When Li substituting for In in CuAl2-type AgIn2 (1 in 16) is calculated with DFT-r2SCAN, the avg. dopant–NN distance (15 neighbors) is 3.320 angstrom and the relative variation of the volume per atom is -1.228 %.